Ca2RuCu3Ge4 [P-4m2] was studied in r2SCAN, where its unscreened Drude plasma frequency ħω_p equals 4.75 eV, its minimum unscreened plasma energy over polarizations equals 2.43 eV, its lowest bulk plasmon energy equals 15.13 eV, its plasmonic quality factor −ε1/ε2 at 633 nm equals 0.60, its percentage of solar radiation absorbed by an opaque slab equals 36 % and its luminous transmittance of a 10 nm thick film equals 35 %. Within r2SCAN, ScZr2Co [Pnma] is found to have an unscreened Drude plasma frequency ħω_p of 1.72 eV, a lowest bulk plasmon energy of 15.44 eV, a plasmonic quality factor −ε1/ε2 at 633 nm of 0.04, a percentage of solar radiation absorbed by an opaque slab of 41 %, a luminous transmittance of a 10 nm thick film of 19 % and a width of the hyperbolic frequency range of 0.00 eV. Within r2SCAN+rVV10, Ba2La2Bi2P [I4/mmm] is found to have an unscreened Drude plasma frequency ħω_p of 2.00 eV, a minimum unscreened plasma energy over polarizations of 1.13 eV, a lowest bulk plasmon energy of 9.93 eV, a percentage of solar radiation absorbed by an opaque slab of 65 %, a luminous transmittance of a 10 nm thick film of 36 % and a width of the hyperbolic frequency range of 0.00 eV. Within r2SCAN, Ba2Zn4Sn3Bi [P-4m2] is found to have an unscreened Drude plasma frequency ħω_p of 4.24 eV, a minimum unscreened plasma energy over polarizations of 1.31 eV, a lowest bulk plasmon energy of 11.40 eV, a percentage of solar radiation absorbed by an opaque slab of 42 %, a luminous transmittance of a 10 nm thick film of 17 % and a width of the hyperbolic frequency range of 0.33 eV. Within r2SCAN, Y2Ru3Pt [R-3m] is found to have an unscreened Drude plasma frequency ħω_p of 3.31 eV, a minimum unscreened plasma energy over polarizations of 1.88 eV, a lowest bulk plasmon energy of 10.36 eV, a plasmonic quality factor −ε1/ε2 at 633 nm of 0.34, a percentage of solar radiation absorbed by an opaque slab of 33 % and a luminous transmittance of a 10 nm thick film of 13 %. Within r2SCAN, HfRh4Al3 [R-3m] is found to have an unscreened Drude plasma frequency ħω_p of 3.92 eV, a minimum unscreened plasma energy over polarizations of 3.31 eV, a lowest bulk plasmon energy of 19.19 eV, a percentage of solar radiation absorbed by an opaque slab of 51 %, a luminous transmittance of a 10 nm thick film of 29 % and a width of the hyperbolic frequency range of 0.00 eV. Ti2IrPtCu2In2 [P-4m2] was studied in r2SCAN, where its unscreened Drude plasma frequency ħω_p equals 2.94 eV, its minimum unscreened plasma energy over polarizations equals 2.87 eV, its lowest bulk plasmon energy equals 13.68 eV, its percentage of solar radiation absorbed by an opaque slab equals 49 %, its luminous transmittance of a 10 nm thick film equals 26 % and its width of the hyperbolic frequency range equals 0.00 eV. PdAu5Zn2 [Pbam] was studied in r2SCAN, where its unscreened Drude plasma frequency ħω_p equals 5.50 eV, its minimum unscreened plasma energy over polarizations equals 5.17 eV, its plasmonic quality factor −ε1/ε2 at 633 nm equals 0.80, its percentage of solar radiation absorbed by an opaque slab equals 30 %, its luminous transmittance of a 10 nm thick film equals 32 % and its width of the hyperbolic frequency range equals 0.00 eV. Within r2SCAN, La3Ir3Ga2 [Cmcm] is found to have an unscreened Drude plasma frequency ħω_p of 2.79 eV, a minimum unscreened plasma energy over polarizations of 1.74 eV, a lowest bulk plasmon energy of 13.60 eV, a percentage of solar radiation absorbed by an opaque slab of 42 %, a luminous transmittance of a 10 nm thick film of 23 % and a width of the hyperbolic frequency range of 0.00 eV. Within r2SCAN, Y2Pd4Ga3Al [P-4m2] is found to have an unscreened Drude plasma frequency ħω_p of 4.68 eV, a minimum unscreened plasma energy over polarizations of 3.36 eV, a lowest bulk plasmon energy of 13.61 eV, a plasmonic quality factor −ε1/ε2 at 633 nm of 0.99, a percentage of solar radiation absorbed by an opaque slab of 34 % and a luminous transmittance of a 10 nm thick film of 44 %. Within r2SCAN, NbPd5Al [P4/mmm] is found to have an unscreened Drude plasma frequency ħω_p of 3.09 eV, a minimum unscreened plasma energy over polarizations of 1.64 eV, a lowest bulk plasmon energy of 9.48 eV, a percentage of solar radiation absorbed by an opaque slab of 41 %, a luminous transmittance of a 10 nm thick film of 9 % and a width of the hyperbolic frequency range of 0.00 eV. LaPt4Al [Cmmm] was studied in r2SCAN, where its unscreened Drude plasma frequency ħω_p equals 4.41 eV, its minimum unscreened plasma energy over polarizations equals 4.30 eV, its plasmonic quality factor −ε1/ε2 at 633 nm equals 0.20, its percentage of solar radiation absorbed by an opaque slab equals 38 %, its luminous transmittance of a 10 nm thick film equals 23 % and its width of the hyperbolic frequency range equals 0.00 eV. Within r2SCAN, Ca2Ir2ZnIn3 [Cm] is found to have an unscreened Drude plasma frequency ħω_p of 4.30 eV, a minimum unscreened plasma energy over polarizations of 2.32 eV, a lowest bulk plasmon energy of 12.62 eV, a plasmonic quality factor −ε1/ε2 at 633 nm of 0.23, a percentage of solar radiation absorbed by an opaque slab of 41 % and a luminous transmittance of a 10 nm thick film of 32 %. Within r2SCAN, scandium digermanide [Cmcm] is found to have an unscreened Drude plasma frequency ħω_p of 5.60 eV, a minimum unscreened plasma energy over polarizations of 4.25 eV, a lowest bulk plasmon energy of 16.73 eV, a plasmonic quality factor −ε1/ε2 at 633 nm of 0.24, a percentage of solar radiation absorbed by an opaque slab of 37 % and a luminous transmittance of a 10 nm thick film of 26 %. Within r2SCAN, Y2Ni2Al [C2/c] is found to have an unscreened Drude plasma frequency ħω_p of 2.91 eV, a minimum unscreened plasma energy over polarizations of 2.50 eV, a lowest bulk plasmon energy of 13.86 eV, a plasmonic quality factor −ε1/ε2 at 633 nm of 0.29, a percentage of solar radiation absorbed by an opaque slab of 39 % and a luminous transmittance of a 10 nm thick film of 28 %. PtAuAl2 [P4mm] was studied in r2SCAN, where its unscreened Drude plasma frequency ħω_p equals 6.01 eV, its minimum unscreened plasma energy over polarizations equals 5.72 eV, its lowest bulk plasmon energy equals 18.96 eV, its threshold photon energy ħω_ib for interband absorption equals 0.39 eV, its plasmonic quality factor −ε1/ε2 at 633 nm equals 0.06 and its percentage of solar radiation absorbed by an opaque slab equals 44 %.